Computed values

* NiSiTeZr [No. 129]: DFT-r2SCAN formation energy -0.52 eV per atom